Si0.5Ge0.5(100)-(2×1) bearing one H on each dimer atom, following adsorption of 0.8 HCl per square nanometre, surface area of 1.23 nm² per cell by r2SCAN+rVV10 (remark: a rebuilt layer, which a real surface needn't reach; from a provisional projection; one random arrangement of the alloy) → mean back-bond ICOHP before the modification step for surface silicon that takes up 1 added Cl (only bonds to germanium and silicon that remain intact) -5.34 eV, modified-surface average ICOHP of uncleaved back bonds to germanium and silicon, for surface silicon bound to 1 of the introduced chlorine atoms -5.30 eV